In3GaSe2S2 (space group R3m), +2.4% biaxial strain in the (0001) plane by r2SCAN+D3(BJ) => lattice strain perpendicular to the (0001) planes -1.778 %
BaAl2HfO6 (space group P4/mmm) by DFT-PBEsol => ΔH_f -2.98 eV/atom
marcasite-type ruthenium diphosphide by PBEsol0 => computed bandgap energy 1.88 eV [observed: optical gap = 0.8 eV (300 K, direct)]
GaB3N2P2 (space group P3m1) by rev-vdW-DF2 => volume 14.1 Å3/atom